Relaxed structures from a DFT study of a Ge vacancy near the interface of GeO2 on Ge(001)

They can include metastable forms and reference structures, such as a clean host or a free molecule. Learned potentials proposed many of the starting structures, and made any amorphous part.

A periodic cell (Ge123H6O63, net moment 2 μB), relaxed in r2SCAN:
192
Lattice="11.3532 0 0 0 11.3532 0 0.4811 -0.3806 28.5721" pbc="T T T"
O 4.995 4.848 0.139
H 4.364 9.283 0.079
O 5.79 0.571 0.587
O 3.169 2.824 0.839
O 8.58 8.224 0.803
H 11.152 5.422 1.033
Ge 7.212 1.358 1.327
Ge 2.035 7.429 1.297
Ge 9.762 9.469 1.326
Ge 1.975 1.649 1.456
Ge 4.282 4.026 1.539
Ge 3.87 9.166 1.503
Ge 10.188 4.356 1.55
Ge 7.455 7.114 1.683
Ge 0.197 8.39 2.67
Ge 3.059 11.175 2.722
Ge 8.601 11.175 2.676
Ge 0.185 2.744 2.779
Ge 5.926 2.786 2.849
Ge 2.937 5.63 2.776
Ge 5.735 8.36 2.886
Ge 8.744 5.589 3.046
Ge 10.073 1.253 4.103
Ge 4.498 1.253 4.172
Ge 1.549 4.189 4.229
Ge 7.195 9.849 4.217
Ge 1.528 9.873 4.159
Ge 7.267 4.161 4.343
Ge 4.403 6.9 4.297
Ge 10.22 7.04 4.284
Ge 3.042 2.719 5.562
Ge 8.72 2.677 5.629
Ge 2.963 8.417 5.599
Ge 8.676 8.419 5.618
Ge 0.116 11.244 5.604
Ge 5.818 5.541 5.741
Ge 0.184 5.578 5.722
Ge 5.859 11.273 5.697
Ge 1.585 1.317 6.973
Ge 4.414 9.813 7.027
Ge 7.286 1.343 7.11
Ge 4.435 4.087 7.111
Ge 10.083 4.127 7.078
Ge 7.299 6.949 7.09
Ge 1.606 6.998 7.089
Ge 10.07 9.835 7.055
Ge 3.002 -0.09 8.41
Ge 0.195 2.72 8.444
Ge 8.683 -0.101 8.506
Ge 3.02 5.556 8.491
Ge 5.856 8.4 8.452
Ge 11.478 8.384 8.466
Ge 5.972 2.844 8.602
Ge 8.545 5.378 8.594
Ge 4.437 1.334 9.827
Ge 10.032 6.922 9.844
Ge 1.588 9.83 9.808
Ge 10.082 1.374 9.875
Ge 1.585 4.134 9.899
Ge 4.511 6.927 9.876
Ge 7.246 9.825 9.902
Ge 8.563 2.982 11.093
Ge 5.997 5.385 11.18
Ge 5.788 -0.095 11.279
Ge 11.541 -0.112 11.279
Ge 3.038 2.715 11.301
Ge 11.49 5.567 11.277
Ge 3.038 8.424 11.266
Ge 8.664 8.368 11.294
Ge 7.223 1.462 12.509
Ge 1.595 7.004 12.618
Ge 1.635 1.254 12.699
Ge 4.466 4.163 12.697
Ge 10.065 4.155 12.694
Ge 7.218 6.922 12.676
Ge 4.394 9.843 12.747
Ge 10.131 9.802 12.657
Ge 8.643 -0.004 13.843
Ge 5.854 2.718 14.134
Ge 11.563 2.683 14.051
Ge 2.981 5.61 14.066
Ge 8.687 5.612 14.146
Ge 0.238 8.383 14.118
Ge 5.78 8.357 14.121
Ge 2.997 -0.116 14.273
Ge 10.065 1.261 15.35
Ge 7.315 9.875 15.263
Ge 1.625 4.121 15.454
Ge 7.263 4.175 15.547
Ge 4.529 1.264 15.645
Ge 4.274 7.026 15.603
Ge 10.178 6.971 15.552
Ge 1.558 9.776 15.713
Ge 9.162 8.961 16.546
Ge 10.889 10.78 16.709
Ge 8.949 2.893 16.773
Ge 3.329 3.038 16.907
Ge 11.362 5.271 16.875
Ge 5.641 5.46 16.873
Ge 6.037 11.119 16.882
O 10.127 4.081 17.31
Ge 2.951 8.4 17.281
O 4.479 4.264 17.509
H 6.938 0.602 17.789
H 0.615 5.63 18.212
O 6.376 6.439 18.171
O 8.401 8.838 18.158
O 10.814 0.166 18.336
O 8.473 2.155 18.321
O 2.51 2.481 18.378
Ge 4.714 9.72 18.38
O 2.106 7.433 18.585
O 3.971 11.088 19.233
O 10.684 7.504 19.315
O 6.751 3.903 19.549
Ge 9.199 8.404 19.65
O 5.514 8.744 19.64
Ge 6.361 7.217 19.742
O 1.114 9.743 19.676
Ge 8.257 3.017 19.817
Ge 0.962 8.005 19.798
Ge 11.081 10.795 19.896
Ge 2.614 2.962 20.055
O 9.645 4.004 20.172
O 3.86 4.161 20.28
O 7.968 7.463 20.433
O 1.135 3.771 20.475
O 9.717 9.852 20.498
Ge 5.519 4.404 20.71
Ge 3.981 0.225 20.897
O 5.649 6.132 20.932
O 11.5 0.734 20.955
O 2.87 1.555 21.054
O 8.05 1.907 21.149
O 5.609 0.695 21.326
Ge 10.965 3.893 21.309
O 1.242 7.588 21.473
O 3.512 10.22 21.876
Ge 6.583 1.91 22.106
O 10.887 5.425 22.097
O 5.892 3.522 22.177
Ge 11.237 1.088 22.646
O 10.691 2.742 22.588
O 5.697 8.413 22.585
Ge 0.427 6.733 22.781
O 10.059 -0.025 23.238
Ge 4.428 9.5 23.171
O 3.396 2.835 23.605
O 10.454 7.566 23.618
O 1.287 0.97 23.685
O 6.995 1.521 23.74
O 7.712 6.427 23.715
Ge 6.123 7.182 23.787
O 1.711 6.256 23.877
H 3.914 3.546 24.002
O 4.677 6.148 23.969
O 3.228 8.633 24.099
O 5.029 10.831 24.136
Ge 3.188 6.945 24.549
Ge 6.565 0.097 24.647
Ge 2.097 2.227 24.594
Ge 9.248 6.733 24.614
O 7.929 10.351 24.627
Ge 9.529 -0.28 24.893
O 0.983 3.536 24.889
O 10.048 5.253 25.11
O 6.035 8.24 25.195
O 10.483 9.786 25.567
H 9.51 0.981 25.731
O 2.804 1.511 26.024
Ge 11.239 4.311 25.988
O 8.747 7.636 26.042
O 6.417 0.676 26.293
O 3.084 6.718 26.282
Ge 7.103 8.017 26.546
O 1.704 10.181 26.494
O 10.376 3.013 26.803
O 11.801 7.727 26.92
Ge 11.525 9.447 26.9
Ge 2.659 0.149 27.09
O 0.866 5.104 27.213
O 6.403 6.609 27.299
Ge 1.737 6.631 27.431
O 6.922 9.461 27.517
O 4.2 10.765 27.474
Ge 5.941 10.938 27.562
O 8.112 4.345 27.685
Ge 9.36 3.223 28.232
O 10.806 9.918 28.43
O 1.784 0.654 28.52
O 8.617 1.644 28.536
Ge 6.948 5.417 28.466

A periodic cell (Ge123H6O63, charge -2), relaxed in r2SCAN:
192
Lattice="11.3532 0 0 0 11.3532 0 0.4811 -0.3806 28.5721" pbc="T T T"
O 5.019 4.807 0.129
H 4.365 9.274 0.082
O 5.799 0.56 0.576
O 3.176 2.803 0.837
O 8.587 8.206 0.802
H 11.149 5.396 1.028
Ge 7.227 1.346 1.324
Ge 2.046 7.415 1.31
Ge 9.771 9.45 1.34
Ge 1.986 1.628 1.475
Ge 4.295 4.002 1.541
Ge 3.881 9.152 1.511
Ge 10.192 4.332 1.563
Ge 7.467 7.092 1.694
Ge 0.205 8.369 2.682
Ge 3.071 11.155 2.738
Ge 8.609 11.162 2.679
Ge 0.192 2.723 2.793
Ge 2.953 5.605 2.776
Ge 5.935 2.762 2.854
Ge 5.746 8.335 2.889
Ge 8.756 5.571 3.061
Ge 10.075 1.236 4.126
Ge 4.513 1.227 4.187
Ge 1.564 4.173 4.232
Ge 7.204 9.824 4.213
Ge 1.534 9.852 4.177
Ge 4.407 6.882 4.308
Ge 10.235 7.02 4.303
Ge 7.273 4.139 4.354
Ge 3.042 2.694 5.566
Ge 2.971 8.395 5.619
Ge 8.687 8.412 5.628
Ge 0.123 11.224 5.628
Ge 8.718 2.662 5.654
Ge 0.208 5.554 5.729
Ge 5.872 11.227 5.694
Ge 5.826 5.521 5.757
Ge 1.586 1.303 6.998
Ge 7.294 1.27 7.108
Ge 4.412 4.077 7.11
Ge 10.122 4.109 7.086
Ge 1.616 6.979 7.115
Ge 7.293 6.961 7.094
Ge 4.422 9.788 7.051
Ge 10.072 9.827 7.089
Ge 2.996 11.237 8.431
Ge 0.173 2.67 8.491
Ge 5.87 2.688 8.528
Ge 3.013 5.528 8.534
Ge 8.644 5.451 8.539
Ge 5.873 8.403 8.497
Ge 11.486 8.373 8.496
Ge 8.732 -0.077 8.572
Ge 1.582 9.824 9.84
Ge 4.421 1.252 9.89
Ge 1.551 4.122 9.929
Ge 4.485 6.943 9.901
Ge 10.079 6.915 9.905
Ge 7.243 9.86 9.941
Ge 9.984 1.502 10.022
Ge 7.382 3.901 10.059
Ge 11.516 -0.069 11.264
Ge 3.026 2.703 11.312
Ge 5.904 5.473 11.343
Ge 3.023 8.422 11.302
Ge 8.666 8.381 11.304
Ge 5.894 -0.009 11.398
Ge 11.409 5.455 11.374
Ge 7.484 1.792 12.258
Ge 9.821 3.864 12.512
Ge 1.554 6.968 12.61
Ge 1.617 1.258 12.731
Ge 7.255 6.95 12.748
Ge 10.127 9.837 12.665
Ge 4.419 9.864 12.739
Ge 4.427 4.13 12.774
Ge 8.617 0.097 13.762
Ge 11.533 2.753 14.01
Ge 5.928 2.666 14.087
Ge 8.733 5.532 14.098
Ge 2.954 5.613 14.095
Ge 5.793 8.388 14.137
Ge 11.576 8.38 14.114
Ge 3.015 -0.113 14.269
Ge 7.329 9.946 15.224
Ge 10.084 1.281 15.315
Ge 1.605 4.118 15.477
Ge 7.248 4.181 15.527
Ge 10.139 6.965 15.527
Ge 4.538 1.296 15.631
Ge 4.283 7.03 15.605
Ge 1.551 9.786 15.693
Ge 9.149 8.984 16.515
Ge 8.95 2.902 16.746
Ge 10.881 10.798 16.679
Ge 6.036 -0.212 16.868
Ge 3.332 3.059 16.908
Ge 11.336 5.286 16.87
Ge 5.645 5.456 16.876
O 10.096 4.105 17.336
Ge 2.941 8.404 17.256
O 4.482 4.277 17.549
H 6.91 0.609 17.815
O 8.384 8.863 18.142
H 0.571 5.654 18.216
O 6.395 6.418 18.194
O 10.845 0.183 18.323
O 8.491 2.147 18.31
Ge 4.709 9.722 18.347
O 2.525 2.489 18.401
O 2.105 7.45 18.596
O 3.97 11.084 19.233
O 10.67 7.536 19.334
O 6.75 3.879 19.554
Ge 9.183 8.447 19.629
O 5.484 8.741 19.634
Ge 6.361 7.232 19.736
O 1.118 9.759 19.732
Ge 8.265 3 19.797
Ge 0.957 8.019 19.793
Ge 11.082 10.818 19.88
Ge 2.627 2.968 20.066
O 9.639 3.996 20.196
O 3.859 4.177 20.332
O 7.961 7.513 20.44
O 1.151 3.767 20.531
O 9.702 9.896 20.481
Ge 5.532 4.41 20.712
Ge 3.985 0.22 20.889
O 11.499 0.755 20.951
O 5.685 6.134 20.951
O 2.892 1.562 21.072
O 8.056 1.891 21.139
Ge 10.961 3.882 21.324
O 5.613 0.673 21.352
O 1.241 7.571 21.467
O 3.509 10.226 21.889
Ge 6.592 1.904 22.096
O 10.875 5.41 22.125
O 5.908 3.518 22.179
Ge 11.245 1.085 22.644
O 10.683 2.734 22.61
O 5.704 8.416 22.585
Ge 0.428 6.726 22.773
O 10.085 -0.046 23.24
Ge 4.43 9.499 23.17
O 3.417 2.826 23.623
O 10.46 7.562 23.622
O 1.295 0.97 23.688
O 7.004 1.514 23.734
O 7.717 6.416 23.705
Ge 6.127 7.171 23.772
O 1.714 6.25 23.87
H 3.917 3.555 24.01
O 4.68 6.139 23.951
O 3.236 8.624 24.1
O 5.034 10.816 24.153
Ge 3.191 6.934 24.543
Ge 6.574 0.092 24.642
Ge 2.105 2.225 24.599
Ge 9.253 6.721 24.608
O 7.936 10.344 24.611
Ge 9.537 -0.293 24.889
O 0.998 3.541 24.887
O 10.047 5.239 25.108
O 6.039 8.212 25.192
O 10.476 9.773 25.578
H 9.512 0.973 25.721
O 2.801 1.513 26.036
Ge 11.244 4.304 25.988
O 8.747 7.619 26.037
O 6.434 0.665 26.289
O 3.096 6.691 26.272
Ge 7.104 7.991 26.548
O 1.698 10.195 26.474
O 10.387 3 26.796
O 0.479 7.72 26.883
Ge 11.535 9.435 26.901
Ge 2.664 0.143 27.097
O 0.868 5.101 27.209
O 6.41 6.587 27.308
Ge 1.755 6.623 27.438
O 4.21 10.749 27.442
O 6.931 9.449 27.499
Ge 5.949 10.925 27.557
O 8.131 4.337 27.669
Ge 9.372 3.21 28.233
O 10.824 9.89 28.434
O 1.797 0.631 28.53
O 8.616 1.631 28.514
Ge 6.965 5.392 28.476

A periodic cell (Ge123H6O63, charge -4), relaxed in r2SCAN:
192
Lattice="11.3532 0 0 0 11.3532 0 0.4811 -0.3806 28.5721" pbc="T T T"
O 5.003 4.826 0.121
H 4.337 9.305 0.088
O 5.777 0.594 0.576
O 3.173 2.821 0.823
O 8.565 8.218 0.788
H 11.114 5.417 1.015
Ge 7.208 1.378 1.345
Ge 2.033 7.444 1.339
Ge 9.745 9.462 1.345
Ge 1.986 1.656 1.492
Ge 4.28 4.027 1.548
Ge 3.866 9.184 1.525
Ge 10.177 4.352 1.589
Ge 7.45 7.119 1.719
Ge 0.177 8.389 2.703
Ge 8.592 11.182 2.682
Ge 0.19 2.743 2.81
Ge 2.932 5.62 2.797
Ge 3.063 11.186 2.764
Ge 5.922 2.801 2.874
Ge 5.728 8.369 2.909
Ge 8.731 5.588 3.083
Ge 10.061 1.256 4.127
Ge 4.503 1.267 4.217
Ge 1.52 9.876 4.189
Ge 7.192 9.86 4.235
Ge 1.547 4.193 4.268
Ge 4.393 6.899 4.319
Ge 10.207 7.036 4.332
Ge 7.256 4.164 4.396
Ge 3.058 2.749 5.608
Ge 2.955 8.417 5.625
Ge 8.637 8.412 5.646
Ge 0.108 11.248 5.633
Ge 5.883 -0.067 5.727
Ge 8.723 2.673 5.673
Ge 0.152 5.545 5.769
Ge 5.806 5.561 5.79
Ge 1.586 1.331 6.994
Ge 4.41 9.828 7.045
Ge 1.589 6.99 7.108
Ge 10.058 9.821 7.075
Ge 7.251 1.382 7.17
Ge 4.478 4.059 7.184
Ge 10.006 4.165 7.172
Ge 7.337 6.92 7.16
Ge 3.012 -0.068 8.432
Ge 0.17 2.714 8.445
Ge 5.839 8.39 8.444
Ge 8.694 -0.086 8.505
Ge 3.032 5.57 8.496
Ge 11.451 8.357 8.496
Ge 6.161 3.029 8.742
Ge 8.287 5.162 8.783
Ge 4.496 1.4 9.765
Ge 9.945 6.844 9.782
Ge 1.596 9.815 9.814
Ge 10.111 1.341 9.937
Ge 1.578 4.137 9.891
Ge 4.5 6.943 9.935
Ge 7.241 9.826 9.89
Ge 8.57 3.025 10.918
Ge 6.068 5.336 11.002
Ge 3.035 8.428 11.237
Ge 0.213 -0.139 11.251
Ge 5.791 -0.064 11.251
Ge 3.068 2.73 11.278
Ge 11.457 5.563 11.257
Ge 8.65 8.343 11.275
Ge 7.281 1.497 12.436
Ge 10.05 4.086 12.643
Ge 4.496 4.248 12.63
Ge 7.146 6.895 12.618
Ge 1.578 7.003 12.596
Ge 10.114 9.807 12.63
Ge 1.643 1.268 12.675
Ge 4.402 9.851 12.725
Ge 8.624 0.012 13.8
Ge 5.869 2.748 14.043
Ge 11.572 2.7 14.025
Ge 2.978 5.6 14.031
Ge 8.668 5.594 14.056
Ge 5.796 8.366 14.092
Ge 11.57 8.387 14.082
Ge 3.008 -0.105 14.231
Ge 7.328 9.882 15.238
Ge 10.08 1.248 15.315
Ge 1.633 4.121 15.444
Ge 7.275 4.167 15.505
Ge 10.151 6.946 15.491
Ge 4.549 1.294 15.585
Ge 4.279 7.021 15.571
Ge 1.564 9.771 15.679
Ge 9.169 8.942 16.508
Ge 8.97 2.891 16.734
Ge 10.894 10.76 16.67
Ge 6.044 -0.209 16.84
Ge 11.348 5.269 16.824
Ge 5.654 5.455 16.83
Ge 3.358 3.059 16.866
Ge 2.953 8.382 17.239
O 10.129 4.077 17.34
O 4.504 4.269 17.535
H 6.907 0.607 17.804
O 8.41 8.829 18.146
H 0.584 5.687 18.158
O 6.423 6.396 18.166
O 10.822 0.162 18.318
O 8.502 2.149 18.311
Ge 4.713 9.718 18.309
O 2.551 2.473 18.365
O 2.135 7.453 18.628
O 3.971 11.07 19.22
O 10.691 7.511 19.375
O 6.729 3.862 19.538
Ge 9.197 8.419 19.636
O 5.509 8.743 19.603
Ge 6.37 7.226 19.696
O 1.115 9.764 19.746
Ge 8.256 3.006 19.786
Ge 0.978 8.022 19.806
Ge 11.066 10.808 19.874
Ge 2.619 2.958 20.024
O 9.604 4.031 20.208
O 3.833 4.178 20.328
O 7.962 7.488 20.435
O 1.124 3.74 20.464
O 9.7 9.875 20.492
Ge 5.512 4.415 20.683
Ge 3.981 0.217 20.867
O 11.475 0.753 20.944
O 5.666 6.138 20.909
O 2.884 1.559 21.046
O 8.048 1.905 21.139
O 5.603 0.684 21.341
Ge 10.959 3.896 21.294
O 1.262 7.598 21.491
O 3.509 10.23 21.882
Ge 6.577 1.919 22.086
O 10.91 5.421 22.101
O 5.889 3.531 22.159
Ge 11.234 1.102 22.633
O 10.687 2.755 22.587
O 5.704 8.424 22.59
Ge 0.442 6.735 22.779
O 10.058 -0.003 23.244
Ge 4.429 9.508 23.167
O 3.386 2.848 23.619
O 10.463 7.564 23.616
O 1.287 0.982 23.672
O 6.981 1.536 23.728
O 7.72 6.435 23.712
Ge 6.131 7.191 23.79
O 1.726 6.251 23.874
H 3.885 3.577 24.006
O 4.686 6.156 23.964
O 3.235 8.634 24.099
O 5.031 10.833 24.138
Ge 6.565 0.112 24.644
Ge 2.083 2.235 24.603
Ge 9.256 6.738 24.619
Ge 3.193 6.947 24.561
O 7.929 10.369 24.602
Ge 9.528 -0.27 24.898
O 0.961 3.535 24.889
O 10.045 5.252 25.104
O 6.049 8.239 25.201
O 10.486 9.797 25.555
H 9.498 0.988 25.742
O 2.788 1.521 26.029
Ge 11.231 4.316 26.008
O 8.751 7.653 26.033
O 6.429 0.685 26.287
O 3.099 6.705 26.283
O 1.686 10.218 26.47
Ge 7.107 8.012 26.568
O 10.366 3.021 26.812
O 0.485 7.731 26.828
Ge 11.527 9.443 26.895
Ge 2.657 0.157 27.109
O 0.876 5.12 27.197
O 6.418 6.601 27.302
O 4.212 10.758 27.393
Ge 1.751 6.651 27.46
O 6.944 9.484 27.493
Ge 5.944 10.949 27.567
O 8.122 4.367 27.673
Ge 9.352 3.235 28.262
O 10.803 9.888 28.417
O 1.799 0.645 28.538
O 8.579 1.661 28.51
Ge 6.953 5.411 28.501

A periodic cell (Ge123H6O63, charge -3, net moment 1 μB), relaxed in r2SCAN:
192
Lattice="11.3532 0 0 0 11.3532 0 0.4811 -0.3806 28.5721" pbc="T T T"
O 5.01 4.818 0.119
H 4.342 9.3 0.084
O 5.778 0.585 0.578
O 3.171 2.819 0.825
O 8.571 8.218 0.79
H 11.12 5.418 1.018
Ge 7.207 1.372 1.339
Ge 2.034 7.441 1.329
Ge 9.752 9.463 1.34
Ge 1.981 1.653 1.481
Ge 4.284 4.022 1.541
Ge 3.869 9.18 1.519
Ge 10.176 4.353 1.579
Ge 7.453 7.116 1.708
Ge 0.183 8.389 2.693
Ge 8.595 11.18 2.678
Ge 0.188 2.744 2.799
Ge 2.939 5.621 2.783
Ge 3.06 11.182 2.752
Ge 5.921 2.793 2.868
Ge 5.732 8.366 2.9
Ge 8.734 5.588 3.075
Ge 10.065 1.255 4.12
Ge 4.5 1.257 4.205
Ge 1.554 4.191 4.249
Ge 1.522 9.873 4.181
Ge 7.193 9.858 4.228
Ge 4.397 6.898 4.309
Ge 10.215 7.038 4.317
Ge 7.258 4.16 4.382
Ge 3.053 2.74 5.592
Ge 2.961 8.414 5.618
Ge 8.65 8.416 5.634
Ge 0.109 11.247 5.625
Ge 5.88 -0.073 5.719
Ge 8.721 2.671 5.662
Ge 0.172 5.553 5.747
Ge 5.803 5.55 5.775
Ge 1.584 1.324 6.989
Ge 4.411 9.821 7.041
Ge 10.029 4.172 7.129
Ge 7.332 6.927 7.126
Ge 1.596 6.994 7.104
Ge 10.061 9.828 7.071
Ge 7.24 1.384 7.157
Ge 4.473 4.046 7.165
Ge 3.013 -0.071 8.432
Ge 0.171 2.728 8.436
Ge 5.853 8.385 8.444
Ge 8.673 -0.086 8.498
Ge 3.031 5.551 8.488
Ge 11.456 8.364 8.493
Ge 6.154 3.032 8.736
Ge 8.337 5.207 8.709
Ge 4.495 1.399 9.755
Ge 9.956 6.855 9.774
Ge 1.592 9.822 9.806
Ge 10.076 1.375 9.901
Ge 1.577 4.134 9.897
Ge 4.52 6.913 9.907
Ge 7.239 9.824 9.898
Ge 8.531 3.024 11.028
Ge 6.057 5.317 11.102
Ge 5.776 -0.072 11.249
Ge 3.038 8.415 11.245
Ge 0.191 -0.12 11.257
Ge 3.06 2.714 11.276
Ge 11.455 5.565 11.253
Ge 8.654 8.34 11.271
Ge 7.246 1.467 12.479
Ge 7.173 6.903 12.647
Ge 1.577 6.994 12.598
Ge 10.112 9.8 12.632
Ge 1.637 1.263 12.679
Ge 10.057 4.115 12.674
Ge 4.47 4.204 12.668
Ge 4.399 9.844 12.729
Ge 8.627 -0.006 13.821
Ge 11.57 2.69 14.036
Ge 2.968 5.598 14.047
Ge 5.851 2.725 14.088
Ge 8.675 5.602 14.1
Ge 5.786 8.361 14.103
Ge 11.574 8.382 14.089
Ge 2.999 -0.116 14.243
Ge 10.072 1.25 15.327
Ge 7.318 9.873 15.255
Ge 1.624 4.118 15.457
Ge 7.264 4.165 15.522
Ge 10.161 6.956 15.52
Ge 4.529 1.275 15.616
Ge 4.271 7.018 15.583
Ge 1.555 9.769 15.689
Ge 9.162 8.948 16.527
Ge 8.957 2.889 16.747
Ge 10.888 10.767 16.685
Ge 11.348 5.268 16.849
Ge 5.643 5.451 16.847
Ge 6.035 -0.221 16.86
Ge 3.34 3.048 16.887
O 10.117 4.08 17.336
Ge 2.945 8.383 17.251
O 4.492 4.261 17.535
H 6.907 0.602 17.81
H 0.586 5.659 18.188
O 6.403 6.406 18.172
O 8.405 8.833 18.158
O 10.822 0.16 18.329
O 8.493 2.145 18.315
Ge 4.706 9.712 18.333
O 2.528 2.475 18.379
O 2.12 7.442 18.617
O 3.962 11.069 19.228
O 10.684 7.506 19.366
O 6.737 3.871 19.544
Ge 9.194 8.414 19.648
O 5.502 8.738 19.619
Ge 6.364 7.221 19.713
O 1.113 9.753 19.733
Ge 8.257 3.003 19.797
Ge 0.97 8.012 19.808
Ge 11.071 10.802 19.886
Ge 2.617 2.956 20.043
O 9.618 4.016 20.201
O 3.841 4.17 20.319
O 7.959 7.481 20.441
O 1.131 3.748 20.49
O 9.704 9.868 20.501
Ge 5.515 4.407 20.694
Ge 3.979 0.213 20.88
O 5.662 6.132 20.921
O 11.484 0.746 20.952
O 2.882 1.554 21.056
O 8.048 1.898 21.141
O 5.605 0.679 21.337
Ge 10.958 3.89 21.309
O 1.256 7.584 21.488
O 3.508 10.222 21.886
Ge 6.578 1.91 22.092
O 10.896 5.418 22.109
O 5.891 3.522 22.166
Ge 11.238 1.094 22.642
O 10.681 2.744 22.595
O 5.701 8.415 22.59
Ge 0.436 6.729 22.784
O 10.067 -0.019 23.247
Ge 4.428 9.499 23.172
O 3.389 2.853 23.612
O 10.459 7.562 23.619
O 1.293 0.981 23.677
O 6.984 1.527 23.732
O 7.718 6.428 23.713
Ge 6.128 7.183 23.789
O 1.72 6.247 23.878
H 3.898 3.572 24.004
O 4.683 6.147 23.965
O 3.233 8.627 24.102
O 5.029 10.827 24.14
Ge 6.564 0.103 24.646
Ge 2.091 2.237 24.601
Ge 9.253 6.732 24.62
Ge 3.192 6.939 24.561
O 7.929 10.359 24.606
Ge 9.528 -0.279 24.899
O 0.968 3.536 24.891
O 10.049 5.25 25.106
O 6.044 8.234 25.199
O 10.475 9.783 25.564
H 9.501 0.981 25.738
O 2.802 1.524 26.026
Ge 11.234 4.314 26.006
O 8.747 7.64 26.039
O 6.427 0.679 26.289
O 3.1 6.699 26.285
O 1.682 10.226 26.46
Ge 7.104 8.008 26.564
O 10.372 3.016 26.812
O 0.49 7.733 26.847
Ge 11.531 9.445 26.895
Ge 2.659 0.159 27.1
O 0.873 5.117 27.205
O 6.409 6.601 27.305
O 4.207 10.755 27.409
Ge 1.753 6.643 27.456
O 6.937 9.475 27.498
Ge 5.942 10.943 27.565
O 8.126 4.365 27.667
Ge 9.353 3.231 28.253
O 10.813 9.893 28.422
O 1.796 0.645 28.53
O 8.583 1.657 28.513
Ge 6.955 5.408 28.49
